Computed values

## gas-phase reaction SiH2(NHtBu)2 + HF → SiHF(NHtBu)2 + H2
PBE0-D3(BJ) results
modulus of the imaginary harmonic frequency of the transition structure: 912 cm⁻¹
interatomic distance between fluorine and hydrogen in the transition state, for the bond that breaks: 1.228 angstrom
interatomic distance between silicon and hydrogen in the transition state, for the bond that breaks: 1.732 angstrom
R(H-H) at the transition state, bond formation: 0.943 angstrom
TS Si-F bond distance (bond being made): 2.046 angstrom

## amorphous In-Ga-Zn-O (In:Ga:Zn = 2:3:1), Ga atom (with a share of the trapped electrons; neighbours O at 1.93, 1.95 and 1.99 Å; nearest metal Zn at 2.51 Å; 1.77 Å from the defect) at an O vacancy holding one H (charge -1; as H on metal; the missing O was bonded to 1 In, 2 Ga and 1 Zn; nearest metals Zn at 1.5 Å, Ga at 1.8 Å, Ga at 2.1 Å, Zn at 2.6 Å and In at 3.6 Å)
r2SCAN results
remark: such values missed their lab check; a learned potential made the glass; metals trap two of the electrons, and in HSE06 such forms are almost never as stable as charge +1
⁷¹Ga quadrupolar coupling constant C_Q: -26.6 MHz
EFG asymmetry parameter η: 0.11

## the reaction SiH3Cl* → SiH3* + Cl* on Si-terminated tetragonal MoSi2(112) precovered with 12.1 O per nm², 1.24 nm² cell
RPBE//rev-vdW-DF2 results
remark: the layer has a lower arrangement that the search missed; the surface itself rearranges; may include a further rebuilding of the surface; it binds differently on the clean surface
ΔE_TS relative to the clean surface (gas-phase reference for both): 0.87 eV

## reaction HBr* → Br* + H* on Si-terminated TiSi(210) (axes b < c < a)
optB88-vdW//rev-vdW-DF2 results
remark: the same calculation in rev-vdW-DF2 missed its lab check; the saddle is mainly another motion than the bond's breaking
intrinsic activation energy of the surface step, from the adsorbed reactant: 0.05 eV
apparent activation barrier, referenced to the gas-phase reactant: -0.50 eV

## SiF4* dissociation to SiF3* + F* on Si/Mo(321) with 16.2 Si atoms/nm², 1.11 nm² cell
r2SCAN+rVV10//rev-vdW-DF2 results
remark: the same calculation in rev-vdW-DF2 missed its lab check on clean surfaces' barriers
intrinsic activation energy of the surface step, from the adsorbed reactant: 1.17 eV
apparent activation barrier, referenced to the gas-phase reactant: 0.88 eV

## layered hexagonal Al0.67Sc0.33N doped with 8.33 cat% B, held flat, clamped to the wurtzite phase's (0001) plane at +1% biaxial strain, one quasi-random Al28Sc16B4N48 cell
HSE06 on r2SCAN+rVV10 geometries results
remark: this method missed its lab check
calculated bandgap (counting any defect levels): 2.66 eV

## reaction HBr* → Br* + H* on Si/Ti-terminated C54-TiSi2(131) (axes a < b < c)
rev-vdW-DF2 results
remark: not checked against measurements
reaction energy relative to isolated adsorbed species, without coadsorbate interactions: -2.10 eV

## Ir in Fm-3m, free-standing (110) nanofilm (thickness 1.09 nm), 8 atomic layers, with 9.5 N atoms/nm² adsorbed in an ordered layer on the top face, 300 K, current along [001]
PBEsol + non-self-consistent spin-orbit coupling on rescaled r2SCAN geometries results
remark: not checked against measurements; for the clean film: a lower magnetic state may have been missed; for the clean film: functionals differ widely on its moments
ballistic conductance ratio G/G_clean (same crystallographic direction): 0.803

## a free-standing (-101) film of 5 cation layers cut from monoclinic (P21/c) Hf0.5Zr0.5O2, Hf and Zr in alternate planes, bare
r2SCAN on r2SCAN+rVV10 geometries results
remark: not checked against measurements
surface energy σ (mean of both faces): 1.53 J m-2
total energy relative to the bulk m-phase (P21/c): 670.3 meV per cation
abs(E_vac(top face) − E_vac(bottom face)): 0.05 eV

## gas-phase dissociative ionization e⁻ + SnMeF3 → SnF3 + CH3⁺ + 2 e⁻
ωB97M-V//ωB97X-D3(BJ) results
remark: not checked against measurements
thermodynamic energy threshold E_thr at 0 K: 12.79 eV

## IrAl in Pm-3m, glide on (110) with slip vector 1/2[1-11], under 2% compressive biaxial strain in the plane
r2SCAN results
modulus of the Burgers vector for this slip: 2.541 angstrom

## amorphous InGaZnO4 of low density (5.53 g/cm³), Ga atom (neighbours O at 1.83, 1.85, 1.89 and 1.90 Å; nearest metal Ga at 2.66 Å; 2.74 Å from the defect) at an O vacancy (charge +2; the missing O was bonded to 1 In, 2 Ga and 1 Zn; nearest metals In at 2.4 Å, Ga at 2.5 Å, Zn at 2.5 Å, Ga at 2.7 Å and Ga at 3.3 Å)
HSE06 ΔSCF on r2SCAN geometries results
remark: not checked against measurements; a learned potential made the glass; without the cell's charged background, about 0.2 eV higher per unit of positive charge
Ga 2p chemical shift in binding energy, referenced to the average of all Ga sites in the defect-free film: 0.46 eV

## the gas-phase reaction InCp + H2O → In(OH) + CpH
r2SCAN-D4//PBE0-D3(BJ) results
remark: not checked against measurements; the saddle lies below the separated products; the barrier from the reactants' complex may be much higher
one-step activation enthalpy at 298 K relative to the separated reactants: 45.7 kJ/mol

## wurtzite AlN with Mg on 25% of the cation sites and Ta on 12.5% of the cation sites, (0001) film at -2% biaxial strain, one quasi-random Al30Mg12Ta6N48 cell, lowest unconstrained path found for polarization reversal in 48 formula units
r2SCAN+rVV10 results
remark: not checked against measurements
ferroelectric switching energy barrier: 65.9 meV per formula unit

## Al substituting for Zr paired with an O vacancy at the 180° domain wall on (100) in polar orthorhombic (Pca2₁) ZrO2, with the tetragonal pattern kept and the polar layers in register, charge +1, defect at (0, 0, 0) and (0.25, -0.25, 0.25) of the non-polar parent's cell, 3-fold O site, one defect per 51 Å² of wall
r2SCAN+rVV10 results
remark: not checked against measurements; the defect partly reverses its neighbours; uncorrected for its images' field, which can attract the wall
magnitude of the energy change of the defect from one domain to the other: 0.284 eV

## α-cristobalite SiO2(101) with 4.9 single silanols per nm², reaction O-H* + O-BCl2* → (O)2BCl* + HCl (later ligand exchange; following O-H* + BCl3 → O-BCl2* + HCl; the grafted B is bonded to one O of the surface), 1.63 nm² cell
r2SCAN+rVV10 results
d_B-O (new bond, final state): 1.36 angstrom

## cyclo[C(CHCH)CCHCHCHCH]* → cyclo[C(CCH)CCHCHCHCH]* + H* on Ru(10-15)
optB88-vdW//rev-vdW-DF2 results
remark: not checked against measurements
reaction energy relative to isolated adsorbed species, without coadsorbate interactions: -0.39 eV

## GaSb in F-43m, B_Ga at the (110) APB, charge 0, relative to its site in the bulk
PBEsol on rescaled r2SCAN geometries (VASP) results
remark: not checked against measurements
E_seg (1.0 Å from the fault midplane, coordinated by 1 Ga + 3 Sb): -0.194 eV
segregation energy at a site with 4 antimony neighbours, 3.3 Å from the fault centre: 0.000 eV

## Si0.5Ge0.5(100)-(2×1), with one H on each dimer atom, etch step (*Si)2(*SiH)GeH + H(g) → (*Si)(*SiH)GeH2 + *Si• (H• breaking the Ge-Si back bond, from the Ge side), at a site where one Ge atom starts bonded to H at 1.54, Si at 2.40, Si at 2.41, Si at 2.44 Å, 1.22 nm² cell
r2SCAN+rVV10 results
remark: one random arrangement of the alloy
ZPE correction to the reaction energy (separated reactants → product): 0.18 eV

## SiCl4 adsorbed on silicon (100)-(2×1) terminated with one Br per dimer atom, coverage 0.85 per nm², intact
r2SCAN+rVV10 results
Q_Bader(adsorbate), net: -0.01 e
vacuum level shift upon adsorption: 0.00 eV

## freestanding ZrO2 membrane with (-111) faces and 6 cation layers, derived from the monoclinic P21/c polymorph, bare, doped with 1 Al for Zr and 1 interstitial H per 44 Å² cell, dopants in the second cation layer
PBEsol on r2SCAN+rVV10 geometries results
remark: not checked against measurements
energy of solution of aluminum from corundum and H2O, forming monoclinic ZrO2: 0.845 eV per Al
change in vacuum-level offset upon doping (face nearer the dopants minus far face): 0.15 eV

## TiN(3 3 1) surface in Fm-3m, unreconstructed, vicinal to N-ended (111), second lowest-energy edge termination in PBEsol at midway chemical potentials, whose least coordinated atom is N with 2 neighbours, with 0.33 more N atoms per period than the crystal and its terraces would have
LDA on rescaled PBEsol geometries results
remark: not checked against measurements
workfunction: 7.68 eV
measured: TiN (Fm-3m): work function = 4.7 eV

## WO3(001) (monoclinic, clean surface), ordered monolayer of the amine C8H19N (R-NH2 → RNH2*, R = octyl), 3.69 molecules per nm², 2 per cell
optB88-vdW on rev-vdW-DF2 geometries results
remark: this kind of calculation missed its lab check; such changes were mostly too negative
coating-induced vacuum level shift without band bending: -2.02 eV

## Al2O3/In0.5Ga0.5As(001) with the substrate ending in a cation plane, In atom (bonded to 2 O at 2.07 to 2.10 Å and 2 As at 2.65 to 2.67 Å; 0.5 Å into the In0.5Ga0.5As from the interface) in a stack
r2SCAN ΔSCF on HSE06 geometries results
remark: atoms' shifts narrowly missed their lab check; one small model of the interface; the alloy is an ordered stand-in
E_B − ⟨E_B⟩ for In 3d (average taken inside the In0.5Ga0.5As): 0.37 eV